Computed values

r²SCAN gives the Ag2PdSn(11-20) surface in P-6m2 (7.5 Å film) a surface energy σ of 0.63 J/m². r²SCAN gives the (010) surface of Mg2Ag3In in Cmmm (6.9 Å film) a surface energy σ of 0.72 J/m². PBEsol gives the Ra2LuMoO6(110) surface in Fm-3m (5.9 Å film) a surface energy σ of 1.22 J/m². r²SCAN gives the CsLuTe2(11-20) surface in R-3m (6.6 Å film) a surface energy σ of 0.45 J/m². r²SCAN gives the Y2InN(001) surface in Cmcm (4.8 Å film) a surface energy σ of 1.02 J/m². PBEsol predicts that the Ca2BiF(001) surface in P2_1/c (13.8 Å film) has a surface energy σ of 0.42 J/m². PBEsol predicts that the (001) surface of BiRhO3 in Pnma (10.6 Å film) has a surface energy σ of 1.04 J/m². r²SCAN+rVV10 predicts that the MgTi4N5(001) surface in Immm (14.9 Å film) has a surface energy σ of 3.46 J/m².